DFT results

zinc-blende InP in F-43m, C on P's site next to Se on P's site, charge 0, Cs symmetry
functional: PBEsol at r²SCAN's lattice
mean distance from C to 4 In neighbours (for the defect's C, 64-site cell, one k-point): 2.222 Å